DFT results

| compound | symmetry | system | method | remark | local Arrhenius slope at 300 °C, as an activation energy, of the net-transport (not tracer) diffusivity of Sc in the b direction [eV] | log10 of the mass-transport (non-tracer) diffusion coefficient of Sc along the b axis in cm²/s at 100 °C | log10 of the mass-transport (non-tracer) diffusion coefficient of Sc along the b axis in cm²/s at 300 °C | log10 of the mass-transport (non-tracer) diffusion coefficient of Sc along the b axis in cm²/s at 400 °C |
|---|---|---|---|---|---|---|---|---|
| ScSi | Cmcm | 0.2 at.% excess Si | RPBE + transition-state theory with r2SCAN vibrations | the same calculation in r2SCAN missed its lab check on diffusion in compounds; a lower path may exist | 2.29 | -35.4 | -24.6 | -21.6 |